First-principles data

r2SCAN gives CuGePS (R3m) (shear strain of +3.38% between the [1-100] and [11-20] directions) an electronic density of states near the Fermi level (within about 0.2 eV) of 0.054 states/eV per atom, a strain energy of 2.955 meV/atom and a shear stress τ of 1.480 GPa.

HSE12s predicts that HfMnAu4 (P4/mmm) (4 GPa) has a net magnetization of 0.74 Bohr magnetons per atom.